- Pt2MoSiGe2 in Pmc21, neutral germanium vacancy (V_{Ge}) (next to 2 Ge, 1 Mo and 5 Pt), 24-atom supercell, elemental reference states: r2SCAN ΔE_f 2.06 eV
- Rb4KI5 in Immm, neutral K interstitial, 30-atom cell, from the pure elements: r²SCAN-L (remark: doubtful: it includes the strain energy of another functional's geometry) ΔE_f 1.80 eV
- Ni8PdFeMn2 in Amm2, neutral antisite iron on the nickel sublattice (Fe_{Ni}) (site 5 of 5), 24-atom supercell, elemental reference states: PET-OMat-S (machine-learned potential) ΔE_f 0.33 eV
- ZnN2H4Te in P21, neutral hydrogen vacancy (V_{H}) (site 4 of 4), 32-atom supercell, elemental reference states: PET-OMat-S (machine-learned potential) ΔE_f 1.77 eV
- ordered In0.25Ga0.5Al0.25Se in P3m1, neutral antisite aluminum on the selenium sublattice (Al_{Se}) (site 3 of 8), 48-atom supercell, elemental reference states: PET-OMat-S+D3(BJ) (machine-learned potential) ΔE_f 3.25 eV
- CuIn5S4Se4 in P-42m, neutral Se-on-In antisite (next to 4 Se), 28-atom cell, from the pure elements: HSE06 (remark: doubtful: it includes the strain energy of another functional's geometry) ΔE_f 3.44 eV
- SnZn8Mg3 in P3m1, neutral antisite magnesium on the zinc sublattice (Mg_{Zn}) (site 2 of 4), 36-atom supercell, elemental reference states: PBEsol ΔE_f 0.11 eV
- ordered Mg0.5Zn0.5Sc in P4mm, neutral magnesium vacancy (V_{Mg}), 32-atom supercell, elemental reference states: mBEEF (remark: doubtful: it includes the strain energy of another functional's geometry) ΔE_f 1.79 eV
- ZnCdMgO3 in P63mc, neutral zinc vacancy (V_{Zn}), 48-atom supercell, elemental reference states: r2SCAN ΔE_f 6.35 eV
- Mo2STe3 in P-6m2, neutral Mo vacancy (site 2 of 3), 36-atom cell, from the pure elements: rVV10 ΔE_f 2.82 eV
- ordered Ga1.5Al0.5NAs in Pm, neutral aluminum vacancy (V_{Al}), 32-atom supercell, elemental reference states: HSE06 (remark: doubtful: it includes the strain energy of another functional's geometry) ΔE_f 1.61 eV
- Co2Ni2GeSi3 in Pm, neutral Si-on-Ge antisite, 32-atom cell, from the pure elements: r2SCAN ΔE_f -0.58 eV
- SnSi3C in Cm, neutral silicon vacancy (V_{Si}) (site 4 of 6), 30-atom supercell, elemental reference states: r2SCAN (remark: doubtful: the cells may differ in a second way, such as a distortion that only some of them made, so their differences needn't come from the stated change) ΔE_f -1.02 eV
- InCuAu14 in Amm2, neutral gold vacancy (V_{Au}) (site 4 of 7), 32-atom supercell, elemental reference states: r2SCAN ΔE_f 0.27 eV
- Sn3RhLa in I4mm, neutral tin vacancy (V_{Sn}) (9-fold site), 25-atom supercell, elemental reference states: PBEsol ΔE_f 1.76 eV
- TcCs2Br4I2 in I4/mmm, neutral iodine vacancy (V_{I}), 36-atom supercell, elemental reference states: r2SCAN (remark: doubtful: a missing or small moment may come from starting with too little spin, or none) ΔE_f 0.84 eV
- AgMgKSe2 in Cmme, neutral antisite potassium on the silver sublattice (K_{Ag}), 30-atom supercell, elemental reference states: r2SCAN ΔE_f -1.16 eV
- La2TeH4 in R-3m, neutral tellurium vacancy (V_{Te}), 49-atom supercell, elemental reference states: HSE06 (remark: doubtful: it includes the strain energy of another functional's geometry) ΔE_f 3.94 eV
- B4P2AsSb in P-4m2, neutral arsenic vacancy (V_{As}), 32-atom supercell, elemental reference states: HSE06 (remark: doubtful: it includes the strain energy of another functional's geometry) ΔE_f 5.87 eV
- Ag14GaSn in Amm2, neutral Ag vacancy (site 1 of 7), 32-atom cell, from the pure elements: rVV10 (remark: doubtful: it includes the strain energy of another functional's geometry) ΔE_f 0.68 eV
- Ni3PtRu3Ge4 in P3m1, neutral antisite ruthenium on the germanium sublattice (Ru_{Ge}) (8-fold site), 33-atom supercell, elemental reference states: PBEsol ΔE_f 1.97 eV
- Zr3Ge in P1, neutral zirconium vacancy (V_{Zr}) (4-fold site), 32-atom supercell, Zr-rich conditions: r2SCAN ΔE_f 2.97 eV
- Al2WTa5C4 in P-3m1, neutral tungsten vacancy (V_{W}), 48-atom supercell, elemental reference states: BEEF-vdW (remark: doubtful: it includes the strain energy of another functional's geometry) ΔE_f 0.82 eV
- GaZn3Pd4Ba2 in P-4m2, neutral interstitial gallium (Ga_{i}), 30-atom supercell, elemental reference states: SG4 (remark: doubtful: it includes the strain energy of another functional's geometry) ΔE_f 0.50 eV